According to DFT-PBEsol, CaSn2Ge2 [C2/m] has a density of states N(E) averaged over approximately E_F ± 0.4 eV of 0.304 states/eV per atom and a maximum zone-centre vibrational frequency of the computational cell of 173.4 cm-1.